{"formula": "calcium cobalt rhodium oxide (Ca2CoRhO6)", "sg": "P-1", "case": "(010) facet, terminated by half a plane of Co over O", "xc": "r2SCAN", "work function [eV]": 4.31}
{"formula": "Hf6Rh7Al16 intermetallic", "sg": "Fm-3m", "case": "(110) facet, terminated by half a plane of Al over 2 Hf", "xc": "r2SCAN", "work function [eV]": 4.31}